## Cu substituting for Al at the coincidence interface of Al-terminated θ-CuAl2(001) with Ti(0001), one antisite atom per 1.08 nm², matched at 3:15 surface cells, rotated by 15°, Ti strained by 0.1% and -3.6%
r2SCAN results
remark: not checked against measurements; an idealized interface, with no sites tried inside the Ti; the partner has distorted; may not be fully relaxed; the host has moments that may be an artifact; the interface was relaxed in a higher electronic state; the conductor would break within itself first
free-surface segregation energy from a substitutional site in bulk CuAl2 (negative if bound) (antisite atom on the Ti fracture surface): 0.13 eV

## S substituting for Al at the coincidence interface of Al-terminated θ-CuAl2(001) with O-terminated α-quartz SiO2(0001), one solute atom per 1.08 nm², matched at 3:5 surface cells, rotated by 15°, SiO2 strained by 3.5% and -0.4%
r2SCAN results
remark: not checked against measurements; an idealized interface, with no sites tried inside the SiO2; the partner has distorted; the fracture surfaces are metastable; the conductor would break within itself first; the bare oxygen-rich face may have a lower form
free-surface segregation energy from a substitutional site in bulk CuAl2 (negative if bound) (solute on the CuAl2 fracture surface): -2.06 eV